compound, case, method, remark, result
amorphous SiO2 with 4.1 OH per nm², "Mo(CO)6 adsorbed on a full inhibitor layer of butanoic acid (bound by nPrCOOH + OH* → C4H7O2* + H2O; 3.4 per nm²), less one molecule per cell,, 1.45 nm² cell", transition-state theory on rev-vdW-DF2//r2SCAN+rVV10, not checked against measurements; one patch of a glass that a learned potential made; the slab has a lower form; with estimated vibrations, "Ea(molecular desorption, 250 °C) in the Arrhenius rate law 0.51 eV; log10 k_des (k_des in s⁻¹) for desorption of the intact molecule at 150 °C 10.3; log10 k_des (k_des in s⁻¹) for desorption of the intact molecule at 250 °C 11.5; log10 k_des (k_des in s⁻¹) for desorption of the intact molecule at 350 °C 12.3"
amorphous Si3N4 with surface densities of 4.3 NH2 and 4.3 NH per nm², "Mo(C6H6)2 adsorbed, 1.16 nm² cell", transition-state theory on HSE06-D3(BJ)//r2SCAN+rVV10, not checked against measurements; a structure isn't fully relaxed; one patch of a glass that a learned potential made; the slab has a lower form, "Ea(molecular desorption, 250 °C) in the Arrhenius rate law 0.82 eV; log10 k_des (k_des in s⁻¹) for desorption of the intact molecule at 150 °C 7.0; log10 k_des (k_des in s⁻¹) for desorption of the intact molecule at 250 °C 8.8; log10 k_des (k_des in s⁻¹) for desorption of the intact molecule at 350 °C 10.1; log10 k_des (k_des in s⁻¹) for desorption of the intact molecule at 450 °C 11.0"
bare tungsten(110), "bis(ethylbenzene)molybdenum adsorbed on a full inhibitor layer of aniline (bound by aniline → C6H6N* + ½ H2; 2.0 per nm²), 1.48 nm² cell", transition-state theory on rev-vdW-DF2//r2SCAN+rVV10, not checked against measurements; a structure isn't fully relaxed; with estimated vibrations, "Ea(molecular desorption, 250 °C) in the Arrhenius rate law 0.90 eV; log10 k_des (k_des in s⁻¹) for desorption of the intact molecule at 150 °C 7.7; log10 k_des (k_des in s⁻¹) for desorption of the intact molecule at 250 °C 9.8; log10 k_des (k_des in s⁻¹) for desorption of the intact molecule at 350 °C 11.2"
amorphous Al2O3 with 7.2×10¹⁴ OH/cm², "tetrakis(dimethylamido)hafnium adsorbed on a full inhibitor layer of ethanol (bound by EtOH + OH* → C2H5O* + H2O; 5.4 per nm²), less one molecule per cell,, 1.11 nm² cell", transition-state theory on rev-vdW-DF2//r2SCAN+rVV10, not checked against measurements; one patch of a glass that a learned potential made; the slab has a lower form; with estimated vibrations, "Ea(molecular desorption, 250 °C) in the Arrhenius rate law 0.66 eV; log10 k_des (k_des in s⁻¹) for desorption of the intact molecule at 150 °C 11.3; log10 k_des (k_des in s⁻¹) for desorption of the intact molecule at 250 °C 12.8"
bare ruthenium(0001), "(cyclopentadienyl)tris(dimethylamido)hafnium adsorbed on a full inhibitor layer of trichloro(propyl)silane (bound by Si(nPr)Cl3 → SiC3H7Cl* + 2 Cl*; 1.3 per nm²), 1.57 nm² cell", transition-state theory on r2SCAN+rVV10, not checked against measurements; with estimated vibrations, "Ea(molecular desorption, 250 °C) in the Arrhenius rate law 2.78 eV; log10 of the pre-exponential factor for molecular desorption in s⁻¹ at 250 °C 23.9; log10 k_des (k_des in s⁻¹) for desorption of the intact molecule at 150 °C -9.2; log10 k_des (k_des in s⁻¹) for desorption of the intact molecule at 250 °C -2.9; log10 k_des (k_des in s⁻¹) for desorption of the intact molecule at 350 °C 1.4"
amorphous HfO2 with 6.7×10¹⁴ OH/cm², "(cyclopentadienyl)tris(dimethylamido)hafnium adsorbed on a full inhibitor layer of 1,3-dimethylimidazol-2-ylidene (bound by IMe + H* → C5H9N2*; 0.8 per nm²), 1.19 nm² cell", transition-state theory on optB88-vdW//r2SCAN+rVV10, not checked against measurements; it binds more strongly between the inhibitors; one patch of a glass that a learned potential made; with estimated vibrations, "Ea(molecular desorption, 250 °C) in the Arrhenius rate law 1.32 eV; log10 k_des (k_des in s⁻¹) for desorption of the intact molecule at 150 °C 8.5; log10 k_des (k_des in s⁻¹) for desorption of the intact molecule at 250 °C 11.4"